- α-cristobalite SiO2(101) with 4.9 single silanols per nm², reaction O-Sb(OEt)2* + Te(SiMe3)2 → O-Sb(OEt)(Te(SiMe3))* + SiMe3(OEt) (ligand swap with a co-reactant; following O-H* + Sb(OEt)3 → O-Sb(OEt)2* + EtOH; the grafted Sb is bonded to one O of the surface), 1.63 nm² cell: ωB97M-V//r2SCAN+rVV10 (remark: not checked against measurements) activation barrier (from the adsorbed state) 0.95 eV, transition-state energy (relative to the separated reactants) 0.10 eV, reverse barrier (from the adsorbed products) 0.85 eV
- otherwise clean Ge(001)-2×1, reaction NH2* → NH* + H* (decomposition of an adsorbed fragment; the group's H moves to a surface Ge atom that is three or more bonds from its site, and its N atom bonds to a surface Ge atom that is bonded to its site) at the two atoms of one dimer (Ge-NH2 and Ge-H), 2.56 nm² cell: HSE06-D3(BJ)//r2SCAN+rVV10 (remark: r2SCAN+rVV10 missed its lab check on barriers) activation barrier 2.15 eV, reverse barrier (from an intermediate) 1.39 eV